Calculated properties

Ag₂Nb₃ (I4/mmm, tetragonal) by r2SCAN => density 9.286 g/cm3, nearest-neighbor distance averaged over all atoms 2.811 Å, unit cell dimension a 3.374 Å, c 15.53 Å, mean bond length between the Ag site and its 14 nearest neighbours 3.042 Å
SrBaCsO₆I (R3, rhombohedral) by CAM-B3LYP => computed minimum direct energy gap 7.215 eV
orthorhombic ZnSiN2 (Pna21), +3.6% shear strain between [001] and [100] by optB86b-vdW => computed Eg 3.42 eV
Cu₂InBa (R3m, rhombohedral) by r2SCAN => density 6.252 g/cm3, nearest-neighbor distance averaged over all atoms 2.799 Å, unit cell dimension a 4.390 Å, c 18.11 Å, mean bond length between the In site and its 6 nearest neighbours 2.702 Å
Y₂C₃N₆ (C2/m, monoclinic) by SevenNet-0 (machine-learned potential) => average volume per atom 13.1 Å³/atom
InScLu₂O (P4/mmm, tetragonal) by OFR2 => D(E) averaged from about 0.2 eV below to about 0.2 eV above EF 0.677 states/eV per atom
ZrCu2Pb2 (I4/mmm), on the lattice of ZrCu2Ge2 by MACE-MPA-0 (machine-learned potential) (remark: without LO-TO splitting) => highest-frequency Γ mode without LO–TO splitting 304 1/cm
TaRbSCl₄ (C2, monoclinic) by HSE06 => computed Eg 3.46 eV